Formula, Symmetry, Functional, "E_onset (direct absorption, α = 1/μm) [eV]", Theoretical absorption edge offset above Eg [eV], "E_onset (direct absorption, α = 10/μm) [eV]", Absorption coefficient at 589 nm from direct transitions [per μm], Photovoltaic efficiency limit of a 0.5 μm film from direct optical transitions [%]
SrSn(PO4)2, P-3, r2SCAN shifted to the HSE06 gap, 6.43, 0.56, 6.95, 0.00, 0.0
KPb2Br5, "I4/mcm, tetragonal", r2SCAN shifted to the HSE06 gap + spin-orbit coupling, 3.34, 0.17, 3.57, 0.00, 2.1
KZr(HPO4)(PO4), "P2/c, monoclinic", r2SCAN shifted to the HSE06 gap, 6.25, 0.07, 6.61, 0.00, 0.0
CaSbF5, "C2/c, monoclinic", r2SCAN shifted to the HSE06 gap, 4.04, 0.00, 4.19, 0.00, 0.0
Li2AcRhH8, P-3m1, r2SCAN shifted to the HSE06 gap, 3.35, 0.44, 3.98, 0.00, 1.7
C2H3N5O2, P21/c, r2SCAN+rVV10 shifted to the HSE06 gap, 4.85, 0.03, 4.89, 0.00, 0.0
Tl2WO4 (thallium(I) tungstate), "P-3m1, trigonal", r2SCAN shifted to the HSE06 gap, 4.41, 0.22, 4.44, 0.00, 0.0
C12H14CdCl4N2, P21/c, r2SCAN+rVV10 shifted to the HSE06 gap, 4.33, 0.00, 4.33, 0.00, 0.0